## Ni2GeSi [P21/m], at 600 K
r2SCAN meta-GGA results
median mean free path of heat-carrying phonons: 13 nm
median v_g (heat carriers): 3.2 km s⁻¹
median phonon lifetime (heat-carrying modes): 3.3 ps

## paralstonite BaCaC2O6, holes
HSE06 with spin–orbit coupling results
absolute Seebeck coefficient S(T = 600 K) at doping level N = 1e+18 cm⁻³: 756 uV/K
absolute Seebeck coefficient S(T = 600 K) at doping level N = 1e+19 cm⁻³: 558 uV/K
absolute Seebeck coefficient S(T = 600 K) at doping level N = 1e+20 cm⁻³: 360 uV/K
absolute Seebeck coefficient S(T = 600 K) at doping level N = 1e+21 cm⁻³: 161 uV/K

## ZrSc3N4 [Cmmm, orthorhombic]
r2SCAN meta-GGA results
phonon cut-off frequency ν_max: 631 1/cm
centroid of the phonon DOS: 376 1/cm
Debye temperature from the mean phonon frequency: 722 K
largest frequency gap in the phonon band structure: 0 1/cm
E_ZPE: 70.0 meV per atom
heat capacity per unit mass at constant volume and 298 K: 0.534 J/(g K)

## SrMn2P4O14 [P-1, triclinic]
r²SCAN+U results
convex hull distance ΔE_hull: 0.0 meV per atom
density ρ: 3.52 g cm⁻³

## Sn2Ir [Fm-3m, cubic], absolute temperature 300 K
r2SCAN meta-GGA results
median mean free path of heat-carrying phonons: 13 nm
median v_g (heat carriers): 1.7 km s⁻¹
median phonon lifetime (heat-carrying modes): 6.5 ps

## AlGaMgS4 [I-4, tetragonal]
r2SCAN meta-GGA results
remark: signs depend on the cell's orientation
electro-optic tensor element r41: 1.78 pm/V
electro-optic tensor element r63: 1.40 pm/V
electro-optic tensor element r51: -0.18 pm/V
electro-optic tensor element r13: 0.03 pm/V

## CaPdB2O6 [R-3, rhombohedral]
r2SCAN meta-GGA results
root mean square atomic displacement (O, ∥ c, 298 K): 0.095 Å
square root of the mean-square displacement (MSD) of O along an axis normal to c at 298 K: 0.073 Å

## AsP3 [Cm, monoclinic], holes
r²SCAN with spin–orbit coupling results
remark: The undoped crystal's own electrons and holes change the coefficient by 10 μV/K or more up to 10¹⁹ per cm³ at 300 K, up to 10²⁰ at 600 K and up to 10²⁰ at 900 K, and the second set's often at heavier doping and lower temperature too. Those values, of which some even have their sign reversed, hang on the gap, and on giving electrons and holes the same relaxation time. r2SCAN usually makes a gap too narrow. HSE06 gives these bands a gap of 0.55 eV
absolute Seebeck coefficient S(T = 600 K) at doping level N = 1e+18 cm⁻³: -108 uV/K
absolute Seebeck coefficient S(T = 600 K) at doping level N = 1e+19 cm⁻³: -37 uV/K
absolute Seebeck coefficient S(T = 600 K) at doping level N = 1e+20 cm⁻³: 170 uV/K
absolute Seebeck coefficient S(T = 600 K) at doping level N = 1e+21 cm⁻³: 50 uV/K

## HfPtMnO6 [P4_2nm, tetragonal]
r²SCAN+U and HSE06 results
largest thickness-shear coupling k²: 0.5 %
maximum effective transverse piezoelectric stress constant of a clamped thin film: 0.40 C m⁻²
largest energy harvesting figure of merit e_31,f²/ε: 1.1 GPa

## CsCl-type BaSe
HSE06 hybrid DFT results
ion-clamped dielectric constant: 6.00
optical index n: 2.45
refractive index anisotropy (Δn): 0.000
sub-gap reflectivity R: 0.177
electronic polarizability: 9.21 Å³ per formula unit
observed: BaSe (Fm-3m): refractive index 2.23 (at 675 nm); BaSe (rock-salt, Fm-3m): electronic permittivity 4.9

## LaCaON [P4/mmm, tetragonal], electrons
r²SCAN with spin–orbit coupling results
remark: The undoped crystal's own electrons and holes change the coefficient by 10 μV/K or more up to 10¹⁹ per cm³ at 600 K and up to 10¹⁹ at 900 K, and the second set's often at heavier doping and lower temperature too. Those values hang on the gap, and on giving electrons and holes the same relaxation time. r2SCAN usually makes a gap too narrow. HSE06 gives these bands a gap of 0.90 eV
absolute Seebeck coefficient S(T = 900 K) at doping level N = 1e+18 cm⁻³: -86 uV/K
absolute Seebeck coefficient S(T = 900 K) at doping level N = 1e+19 cm⁻³: -170 uV/K
absolute Seebeck coefficient S(T = 900 K) at doping level N = 1e+20 cm⁻³: -198 uV/K
absolute Seebeck coefficient S(T = 900 K) at doping level N = 1e+21 cm⁻³: -92 uV/K

## MoGdSr2O6 [P2_1/c, monoclinic]
r²SCAN+U results
phonon cut-off frequency ν_max: 769 1/cm
centroid of the phonon DOS: 290 1/cm
Debye temperature from the mean phonon frequency: 556 K
largest frequency gap in the phonon band structure: 103 1/cm
E_ZPE: 53.9 meV per atom
heat capacity per unit mass at constant volume and 298 K: 0.394 J/(g K)

## CaSnF6 [Fm-3m], electrons
r²SCAN with spin–orbit coupling results
absolute Seebeck coefficient S(T = 900 K) at doping level N = 1e+18 cm⁻³: -600 uV/K
absolute Seebeck coefficient S(T = 900 K) at doping level N = 1e+19 cm⁻³: -402 uV/K
absolute Seebeck coefficient S(T = 900 K) at doping level N = 1e+20 cm⁻³: -212 uV/K
absolute Seebeck coefficient S(T = 900 K) at doping level N = 1e+21 cm⁻³: -68 uV/K

## Ba2AlRuO6 [R-3m], at 300 K
r2SCAN meta-GGA results
median mean free path of heat-carrying phonons: 32 nm
median v_g (heat carriers): 2.9 km s⁻¹
median phonon lifetime (heat-carrying modes): 11 ps

## Cd3Mg2Se5 [I-4m2, tetragonal]
r²SCAN and r²SCAN+rVV10 results
ion-clamped dielectric constant: 5.41
ionic dielectric constant ε_ion: 2.92
optical index n: 2.33
refractive index anisotropy (Δn): 0.015
sub-gap reflectivity R: 0.159
electronic polarizability: 39.0 Å³ per formula unit

## InMg2AgS4 [Cm, monoclinic]
r2SCAN meta-GGA results
low-frequency dielectric constant: 8.2

## pyrite FeS2 [Pa-3, cubic]
r2SCAN meta-GGA results
average vibrational frequency of the iron atoms: 286 1/cm
average vibrational frequency of the sulfur atoms: 348 1/cm

## Lu4Sr3O9 [R32, rhombohedral], holes
r²SCAN with spin–orbit coupling results
remark: The holes are so heavy that they may hop rather than move in bands, which the calculation assumes
peak τ-scaled power factor σS²/τ at 300 K: 5.7 ×10¹⁰ W/(m K² s)
peak τ-scaled power factor σS²/τ at 600 K: 7.6 ×10¹⁰ W/(m K² s)
peak τ-scaled power factor σS²/τ at 900 K: 8.1 ×10¹⁰ W/(m K² s)

## Ga2ZnTeS3 [P1, triclinic]
r2SCAN meta-GGA results
remark: signs depend on the cell's orientation
electro-optic tensor element r42: 0.29 pm/V
electro-optic tensor element r32: -0.27 pm/V
electro-optic tensor element r13: -0.26 pm/V
electro-optic tensor element r21: 0.16 pm/V
electro-optic tensor element r43: -0.15 pm/V
electro-optic tensor element r33: 0.14 pm/V

## BiLaO4 [C2/c, monoclinic]
r2SCAN meta-GGA results
heat capacity per unit mass at constant volume and 298 K: 0.297 J/(g K)

## 3R-InAgO2
r²SCAN with spin–orbit coupling results
remark: The undoped crystal's own electrons and holes change the coefficient by 10 μV/K or more up to 10¹⁸ per cm³ at 600 K and up to 10¹⁹ at 900 K, and the second set's often at heavier doping and lower temperature too. Those values, of which some even have their sign reversed, hang on the gap, and on giving electrons and holes the same relaxation time. r2SCAN usually makes a gap too narrow. HSE06 gives these bands a gap of 1.61 eV
undoped a-axis Seebeck coefficient at 600 K: -236 uV/K
undoped a-axis Seebeck coefficient at 900 K: -139 uV/K
c-axis Seebeck coefficient α_c (undoped, T = 600 K): -423 uV/K
c-axis Seebeck coefficient α_c (undoped, T = 900 K): -296 uV/K

## Mo3Se2S4 [P3m1]
HSE06 hybrid DFT results
ion-clamped dielectric constant: 11.3
optical index n: 3.36
refractive index anisotropy (Δn): 1.544
sub-gap reflectivity R: 0.293
electronic polarizability: 32.4 Å³ per formula unit

## Ba3BAsS7 [Pnma, orthorhombic], absolute temperature 300 K
r²SCAN+rVV10 results
a-axis lattice thermal conductivity of a single 100 nm grain: 0.42 W/(m·K)
lattice thermal conductivity along the b axis within a single 100 nm grain: 0.61 W/(m·K)
κ_L along c in a single 100 nm grain: 0.43 W/(m·K)

## YSbO4 [C2/c, monoclinic]
r2SCAN meta-GGA results
electron Fröhlich coupling constant: 1.64
electron polaron stabilization energy: 112 meV
electron polaron effective mass: 0.58 mₑ
hole Fröhlich coupling constant: 5.03
E_b (hole polaron): 362 meV
average longitudinal optical (LO) phonon energy: 67 meV

## PtCaSi3 [I4mm, tetragonal]
PBEsol with spin–orbit coupling results
temperature coefficient of resistivity at 300 K: 0.39 % per K
electrical resistivity at 77 K: 2.9 μΩ-cm
8 nm wire resistivity at 300 K along the best of three axes: 42 μΩ-cm
current-weighted electron mean free path at 300 K: 8.3 nm
transport relaxation time τ_tr (Drude model, 300 K): 10 fs
electronic thermal conductivity from the Wiedemann–Franz law at 300 K: 31 W/(m·K)

## Hg2GeSe4 [I-4, tetragonal], holes
r²SCAN with spin–orbit coupling results
remark: The undoped crystal's own electrons and holes change the coefficient by 10 μV/K or more up to 10¹⁹ per cm³ at 900 K, and the second set's often at heavier doping and lower temperature too. Those values hang on the gap, and on giving electrons and holes the same relaxation time. r2SCAN usually makes a gap too narrow. HSE06 gives these bands a gap of 1.14 eV
absolute Seebeck coefficient S(T = 600 K) at doping level N = 1e+18 cm⁻³: 618 uV/K
absolute Seebeck coefficient S(T = 600 K) at doping level N = 1e+19 cm⁻³: 425 uV/K
absolute Seebeck coefficient S(T = 600 K) at doping level N = 1e+20 cm⁻³: 244 uV/K
absolute Seebeck coefficient S(T = 600 K) at doping level N = 1e+21 cm⁻³: 119 uV/K

## LaAgOTe [P4/nmm], electrons
r²SCAN with spin–orbit coupling results
peak τ-scaled power factor σS²/τ at 300 K: 23 ×10¹⁰ W/(m K² s)
peak τ-scaled power factor σS²/τ at 600 K: 55 ×10¹⁰ W/(m K² s)
peak τ-scaled power factor σS²/τ at 900 K: 70 ×10¹⁰ W/(m K² s)

## La2OSe2 [Pnma, orthorhombic], absolute temperature 300 K
r²SCAN+rVV10 results
median group velocity of heat-carrying phonons along the direction of highest thermal conductivity: 1.6 km s⁻¹
median τ_ph (heat carriers, highest-κ direction): 8.2 ps

## Th2B2C3 [Pnnm, orthorhombic]
r2SCAN meta-GGA results
formation energy per atom: -0.54 eV per atom

## CaCu3Ga2Sb2O12 [Pn-3]
r²SCAN and HSE06 results
low-frequency dielectric constant: 14.6

## szmikite (MnSO4·H2O)
r²SCAN+U results
phonon cut-off frequency ν_max: 3451 1/cm
frequency of the highest longitudinal optical (LO) mode at the Γ point: 3450 1/cm
centroid of the phonon DOS: 742 1/cm
Debye temperature from the mean phonon frequency: 1423 K
largest frequency gap in the phonon band structure: 1739 1/cm
E_ZPE: 138.0 meV per atom

## wurtz-stannite GaCd2AgSe4 [Pmn2_1, orthorhombic], electrons
HSE06 with spin–orbit coupling results
peak τ-scaled power factor σS²/τ at 300 K: 1.4 ×10¹⁰ W/(m K² s)
peak τ-scaled power factor σS²/τ at 600 K: 3.7 ×10¹⁰ W/(m K² s)
peak τ-scaled power factor σS²/τ at 900 K: 6.7 ×10¹⁰ W/(m K² s)